Relaxed structures from a DFT study of the reaction Cl* → Cl(g) (desorption of a radical) at a surface In atom on otherwise clean InP(111)A-2×2

They can include metastable forms and reference structures, such as a clean host or a free molecule. Learned potentials proposed many of the starting structures, and made any amorphous part.

A slab (ClH9In45P48, net moment 0.3 μB), relaxed in r2SCAN+rVV10 with the first 33 atoms held:
103
Lattice="14.4172 0 0 7.2086 12.4857 0 0 0 27.5" pbc="T T F"
H 7.209 0 6
H 3.604 2.081 6
H 10.813 2.081 6
H 14.417 4.162 6
H 3.604 6.243 6
H 10.813 6.243 6
H 7.209 8.324 6
H 10.813 10.405 6
H 18.022 10.405 6
P 0 0 7.43
P 7.209 0 7.43
P 3.604 2.081 7.43
P 10.813 2.081 7.43
P 7.209 4.162 7.43
P 14.417 4.162 7.43
P 3.604 6.243 7.43
P 10.813 6.243 7.43
P 7.209 8.324 7.43
P 14.417 8.324 7.43
P 10.813 10.405 7.43
P 18.022 10.405 7.43
In 2.403 0 8.28
In 9.611 0 8.28
In 6.007 2.081 8.28
In 13.216 2.081 8.28
In 2.403 4.162 8.28
In 9.611 4.162 8.28
In 6.007 6.243 8.28
In 13.216 6.243 8.28
In 9.611 8.324 8.28
In 16.82 8.324 8.28
In 6.007 10.405 8.28
In 13.216 10.405 8.28
P 2.457 -0.001 10.832
P 9.613 0 10.796
P 5.981 2.033 10.831
P 13.192 2.125 10.826
P 2.405 4.161 10.798
P 9.666 4.161 10.83
P 13.191 6.196 10.827
P 5.98 6.285 10.83
P 9.612 8.323 10.796
P 16.875 8.323 10.831
P 5.98 10.356 10.829
P 13.191 10.45 10.829
In 12.036 -0.001 11.635
In 1.192 2.063 11.637
In 8.4 2.098 11.64
In 4.826 4.159 11.645
In 8.4 6.223 11.636
In 15.609 6.259 11.638
In 12.037 8.323 11.635
In 8.399 10.421 11.636
In 15.61 10.387 11.637
In 12.017 4.16 11.801
In 4.808 8.321 11.805
In 12.016 12.483 11.806
P 11.996 0.02 14.18
P 1.209 2.091 14.188
P 8.421 2.071 14.187
P 4.807 4.159 14.194
P 8.42 6.247 14.182
P 15.627 6.232 14.19
P 11.995 8.301 14.18
P 8.411 10.393 14.187
P 15.623 10.415 14.189
P 12.025 4.157 14.317
P 4.808 8.323 14.328
P 12.016 12.478 14.329
In 14.408 0.002 15.003
In 7.229 4.159 15.035
In 14.409 8.322 15.002
In 7.252 0.006 15.14
In 3.587 2.114 15.132
In 14.459 4.162 15.143
In 3.588 6.204 15.136
In 7.254 8.313 15.136
In 10.795 10.353 15.12
In 18.009 10.452 15.117
In 10.787 2.072 15.168
In 10.786 6.245 15.156
P 14.416 0.002 17.604
P 7.215 4.156 17.603
P 14.42 8.328 17.604
P 7.497 -0.001 17.719
P 10.666 1.826 17.696
P 3.447 2.305 17.713
P 14.718 4.159 17.719
P 17.868 5.996 17.715
P 10.671 6.449 17.685
P 7.51 8.304 17.714
P 10.66 10.109 17.701
P 17.892 10.674 17.699
In 5.925 1.957 17.823
In 13.099 2.252 17.819
In 13.121 6.098 17.822
In 5.922 6.369 17.82
In 16.991 8.339 17.791
In 5.938 10.253 17.795
In 13.115 10.563 17.794
In 9.776 12.455 17.79
In 9.742 4.145 18.306
Cl 9.648 4.148 20.705

A slab (ClH9In45P48, net moment 1 μB), relaxed in r2SCAN+rVV10 with the first 33 atoms held:
103
Lattice="14.4172 0 0 7.2086 12.4857 0 0 0 27.5" pbc="T T F"
H 7.209 0 6
H 3.604 2.081 6
H 10.813 2.081 6
H 14.417 4.162 6
H 3.604 6.243 6
H 10.813 6.243 6
H 7.209 8.324 6
H 10.813 10.405 6
H 18.022 10.405 6
P 0 0 7.43
P 7.209 0 7.43
P 3.604 2.081 7.43
P 10.813 2.081 7.43
P 7.209 4.162 7.43
P 14.417 4.162 7.43
P 3.604 6.243 7.43
P 10.813 6.243 7.43
P 7.209 8.324 7.43
P 14.417 8.324 7.43
P 10.813 10.405 7.43
P 18.022 10.405 7.43
In 2.403 0 8.28
In 9.611 0 8.28
In 6.007 2.081 8.28
In 13.216 2.081 8.28
In 2.403 4.162 8.28
In 9.611 4.162 8.28
In 6.007 6.243 8.28
In 13.216 6.243 8.28
In 9.611 8.324 8.28
In 16.82 8.324 8.28
In 6.007 10.405 8.28
In 13.216 10.405 8.28
P 2.457 0 10.832
P 9.611 0.001 10.797
P 5.979 2.036 10.831
P 13.192 2.127 10.827
P 2.404 4.162 10.797
P 9.667 4.162 10.83
P 13.192 6.198 10.827
P 5.979 6.288 10.831
P 9.611 8.323 10.796
P 16.874 8.325 10.832
P 5.98 10.359 10.83
P 13.189 10.45 10.83
In 12.035 0.001 11.634
In 1.193 2.064 11.636
In 8.399 2.1 11.636
In 4.825 4.162 11.646
In 8.399 6.224 11.636
In 15.61 6.26 11.637
In 12.035 8.322 11.635
In 8.399 10.422 11.636
In 15.609 10.388 11.637
In 4.808 -0.001 11.805
In 12.018 4.162 11.8
In 4.808 8.324 11.806
P 11.996 0.022 14.181
P 1.21 2.091 14.188
P 8.417 2.075 14.184
P 4.803 4.162 14.196
P 15.628 6.233 14.189
P 8.418 6.251 14.184
P 11.996 8.302 14.181
P 8.413 10.393 14.189
P 15.622 10.417 14.189
P 12.029 4.163 14.317
P 4.808 8.327 14.329
P 12.016 12.481 14.328
In 14.411 0.001 14.999
In 7.225 4.163 15.03
In 14.41 8.323 15
In 7.252 0.009 15.138
In 3.588 2.115 15.135
In 14.463 4.162 15.142
In 3.588 6.209 15.138
In 7.252 8.316 15.139
In 10.798 10.355 15.119
In 18.008 10.453 15.119
In 10.785 2.076 15.15
In 10.785 6.247 15.153
P 7.191 4.164 17.599
P 14.422 8.331 17.602
P 7.212 12.477 17.603
P 7.502 0.014 17.717
P 10.679 1.885 17.684
P 3.441 2.308 17.716
P 14.729 4.16 17.718
P 17.858 6.011 17.719
P 10.68 6.442 17.686
P 7.505 8.31 17.718
P 10.674 10.112 17.7
P 17.886 10.694 17.7
In 5.915 1.953 17.823
In 13.132 2.232 17.821
In 13.132 6.092 17.821
In 5.911 6.379 17.824
In 16.995 8.354 17.791
In 5.926 10.246 17.795
In 13.132 10.563 17.794
In 9.784 12.453 17.789
In 9.694 4.164 18.328
Cl 9.59 4.162 20.723
